Simulation summary

Nb2AlC (R3m); optB88-vdW (remark: doubtful: it includes the strain energy of another functional's geometry); E_form -0.58 eV per atom
Ti3Ir2NiAl3 (P-62m); MACE-MPA-0 (machine-learned potential); E_form -0.80 eV per atom
Rb2S (P42/mnm); LDA; E_form -1.01 eV per atom [measured: Rb2S (Fm-3m): formation enthalpy -83.2 kcal/mol (298 K)]
tetragonal LaTi2CoPd (I4mm); RPA@r²SCAN; E_form -0.30 eV per atom
hexagonal ScZn2 (P-62m); PBEsol; E_form -0.37 eV per atom
tetragonal HfRu2P2 (I4/mmm); PBEsol; E_form -0.86 eV per atom
monoclinic Ba2LaBiO6 (C2/m); LDA (remark: doubtful: it includes the strain energy of another functional's geometry); E_form -2.69 eV per atom
orthorhombic As2OS2 (Cmc2_1); r²SCAN (remark: doubtful: it includes the strain energy of another functional's geometry); E_form -0.39 eV per atom